r²SCAN gives silver at a Σ = 19 (331)[1-10] symmetrical tilt boundary in an fcc copper bicrystal (most stable site, one solute atom per 1.11 nm²) a minimum Ag-Cu distance from the solute of 2.46 Å, a Bader charge on the Ag solute atom of -0.10 e and a V_Voronoi of the Ag solute of 13.9 Å^3.